Simulation summary

Formula & Symmetry & Case & Method & a-axis length [Å] & c-axis lattice parameter [Å] & ⟨dNN⟩ (dopant site, 4-fold coordination) [Å] & Volumetric strain based on volume per atom [%] \\
\hline
alpha-cristobalite GeO2 & P41212 & Sb substituting for Ge, 1 in 8 & PBEsol & 4.973 & 7.551 & 1.993 & 5.355 \\